Computed values

[r²SCAN on r²SCAN+rVV10 geometries] bare hexagonal La2O3(0001), F atom (bonded to 3 La of the surface; F-surface La 2.38 to 2.65 Å) of reacted hexafluorobutadiene (split into 3 × F (on La) and C4F3 (on La and O)), coverage 0.83 per nm² (remark: other products may be lower; a little less sure, as it converged slowly): Bader charge on F in the core-hole state, including the charge of the hole = -0.04 e, change in adsorbate Bader electron population from the ground state to the core-hole state (overestimates electron transfer) = 0.15
[r²SCAN on r²SCAN+rVV10 geometries] fluorinated m-HfO₂(1̄11) at a coverage of 18.3 F atoms nm⁻², surface F atom (bonded to Hf; 0.5 Å below the adsorbate-free surface's top heavy atom) beside intact adsorbed MoF6, coverage 0.76 per nm² (remark: the surface is metastable, as it has a lower form; a bond of the surface opens): F Bader charge (ground state) = -0.68 e, Bader charge on F in the core-hole state, including the charge of the hole = 0.04 e